* P vacancy near the interface between Al₂O₃ and In-terminated InP(001), depth 2.0 Å into InP from interface 1 (top cation-terminated InP(001)/Al₂O₃ interface), bonded to 4 In: HISS (remark: one site in one model; one charge is only metastable; includes a wider rearrangement of the stack; the same calculation in HSE06 missed its lab check) thermodynamic charge-state transition energy (+2/+1) from the valence band top of InP -0.46 eV
* V_O near the HfO₂/InP(001) interface (In-terminated InP), 1.2 Å into the amorphous HfO2 from interface 1, the upper cation-terminated (001) face of InP against HfO2, at a site bonded to 2 Hf + 1 In: TASK (remark: one site in one model; a metastable level in HSE06; a nearby site is lower; a lower state of another sort isn't counted; a lower structure may be missing; the same calculation in HSE06 missed its lab check) thermodynamic charge-state transition energy (+2/+1) from the valence band top of InP 0.90 eV